compound & symmetry & theory & remark & result \\
\hline
CuSc5Se4 & I4/m & r2SCAN & - & E_f -1.50 eV per atom \\
TiPd2Al3 & P4/mmm & r2SCAN & - & ħω_p (r²SCAN) 4.45 eV; 300 K resistivity of 8-nm-wide square nanowires calculated with the r²SCAN functional 32.6 μΩ cm; electron-phonon resistivity at 77 K in the Ziman approximation 2.58 μΩ cm; Drude relaxation time at 300 K (r2SCAN) 13.9 fs; r2SCAN phonon-limited TCR at 300 K 0.373 % per K; maximum-to-minimum directional resistivity ratio from the r²SCAN functional 1.19 \\
γ-Nb₄N₃ & - & r²SCAN, intrinsic part, bands filled at 300 K & - & collinear spin Hall conductivity from r2SCAN with spins parallel to the spin current 69 ħ/e S/cm; spin Hall conductivity (r2SCAN) -113 ħ/e S/cm \\
FeCo₄Ni₈ & I4/m, tetragonal & r2SCAN & - & cell volume per atom 10.7 Å³/atom \\
Sr₂RuN₂ & I4/mmm, tetragonal & r2SCAN & - & E_f -0.61 eV per atom \\
K2CuNbSe4 & Fddd & TASK & - & calculated min. direct gap minus Eg (TASK mGGA) 0.21 eV \\
Y₂BC₂(1 0 5) surface & I4/mmm, tetragonal & r2SCAN & - & work function 2.86 eV \\
Er4GaTe3 & Cmmm & r²SCAN+rVV10 & 4f levels left out & calculated band-gap energy 0.00 eV \\